Simulation summary

Q: What does PBE+D3(BJ) give for AuAg2Sn3 [No. 42]?
A: The calculated electronic band gap is 0.0 eV.

Q: What does revTPSS give for Tl3TaSe4 [I-43m] (on the lattice of Tl3VSe4)?
A: The calculated electronic band gap is 2.0 eV.

Task: estimate the PBEsol result for Cr3PtN [No. 221] (+3.6% (111) biaxial strain).
Answer: calculated electronic band gap 0.0 eV

Q: What does PBEsol+SOC give for an isolated sheet of MoSe2?
A: The calculated electronic band gap is 1.5 eV.